DFT results

According to DFT (r2SCAN), monoclinic MgSc2HfN4 (space group P2/m, monoclinic) has a dE_g/dP of -9.4 meV/GPa, a calculated band gap volume deformation potential of 2.00 eV, a calculated aV (lowest direct gap) of 2.00 eV and a bulk modulus under hydrostatic loading of 212 GPa.
According to hybrid DFT (HSE06), orthorhombic V2O5 (space group Fdd2, orthorhombic) has a calculated VBM–CBM gap of 4.3 eV. As measured, V2O5 (phase not stated) has an optical gap of 2.2 eV (undoped).